Simulation summary

Ta2C in P-3m1, Ge migration by the vacancy mechanism, on Ta's site, paired with a vacancy of Ta by r2SCAN meta-GGA -> Ge magnetic moment in the lowest-energy configuration 0 Bohr magnetons, relaxation volume Ω_rel of the lowest-energy state -1.7 Å^3, shortest Ge-Ta distance in the lowest-energy state 2.68 angstrom, shortest Ge-C distance in the lowest-energy state 2.99 angstrom